ωB97M-V//ωB97X-D3(BJ) gives the gas-phase dissociative electron attachment e⁻ + Ti(OMe)4(SMe2) → Ti(OMe)3(SMe2)⁻ (as loosely held pieces) + OCH3 (remark: not checked against measurements) a thermochemical threshold energy at 0 K of 3.70 eV.

ωB97M-V//ωB97X-D3(BJ) gives the gas-phase dissociative electron attachment e⁻ + CoCp(py) → Co(py)⁻ + Cp (py: pyridine) (remark: not checked against measurements; the double hybrid and the other functionals disagree; a ground state's spin is unsure; spin-contaminated) a thermochemical threshold energy at 0 K of 2.93 eV.

r2SCAN-D4//ωB97X-D3(BJ) predicts that the neutral-ligand loss channel Pt(OH)(Me-amd) + e⁻ → Pt(OH)⁻ + Me-amd for the isolated molecule (Me-amd: N,N'-dimethylacetamidinato) (remark: not checked against measurements) has a thermochemical threshold energy at 0 K of 2.07 eV.

CCSD(T)//ωB97X-D3(BJ) gives the gas-phase dissociative ionization e⁻ + SnMe3(OSiH3) → SnMe3 + SiH3O⁺ (rearranged) + 2 e⁻ (remark: not checked against measurements) a thermochemical threshold energy at 0 K of 10.67 eV.

r2SCAN-D4//ωB97X-D3(BJ) predicts that the gas-phase ion-pair formation e⁻ + BCpMe2 → BCpMe⁺ + CH3⁻ + e⁻ (remark: not checked against measurements) has a thermochemical threshold energy at 0 K of 8.52 eV.

ωB97M-V//ωB97X-D3(BJ) predicts that the gas-phase ion-pair formation e⁻ + HfCl(NMe2)2 → HfCl(NMe2)⁻ + NMe2⁺ (rearranged) + e⁻ (remark: not checked against measurements) has a thermochemical threshold energy at 0 K of 8.99 eV.

CCSD(T)//ωB97X-D3(BJ) gives the gas-phase dissociative electron attachment e⁻ + AsMe2(NEtMe) → AsMe2⁻ + NEtMe (remark: not checked against measurements) a thermochemical threshold energy at 0 K of 1.77 eV.

r2SCAN-D4//ωB97X-D3(BJ) gives the gas-phase ion-pair formation e⁻ + W(CO)5(py) → W(CO)4(py)⁻ + CO⁺ + e⁻ (py: pyridine) (remark: not checked against measurements) a thermochemical threshold energy at 0 K of 13.97 eV.

B2GP-PLYP-D3(BJ)//ωB97X-D3(BJ) predicts that the gas-phase ion-pair formation e⁻ + Nb(O)HEt2 → Nb(O)Et2⁺ + H⁻ + e⁻ (remark: not checked against measurements) has a thermochemical threshold energy at 0 K of 8.83 eV.

ωB97M-V//ωB97X-D3(BJ) gives the gas-phase ion-pair formation e⁻ + SbMe2(NiPr2) → SbMe(NiPr2)⁺ + CH3⁻ + e⁻ (remark: not checked against measurements) a thermochemical threshold energy at 0 K of 8.62 eV.

CCSD(T)//ωB97X-D3(BJ) predicts that the gas-phase dissociative electron attachment e⁻ + InMe3(SMe2) → InMe2(SMe2) + CH3⁻ (remark: not checked against measurements) has a thermochemical threshold energy at 0 K of 2.76 eV.

CCSD(T)//ωB97X-D3(BJ) gives the gas-phase dissociative electron attachment e⁻ + HfCl2(NEtMe) → HfCl(NEtMe) + Cl⁻ (remark: not checked against measurements; the spin-orbit correction may lower a closed shell slightly too much) a thermochemical threshold energy at 0 K of 1.52 eV.